Computed values

monoclinic rubidium copper iridium bromide RbCuIrBr6 (C2) by r2SCAN+rVV10 => net spin moment 0.1 μB per atom
trigonal lanthanum nickel iridium oxide LaNiIrO6 (P312) by r2SCAN+U => net spin moment 0.0 μB per atom
monoclinic potassium cadmium neptunium selenide K2CdNpSe4 (P2/m) by r2SCAN+rVV10 => net spin moment 0.0 μB per atom
tetragonal intermetallic Ti3CrMn4 (P4/mmm) by r2SCAN => net spin moment 0.4 μB per atom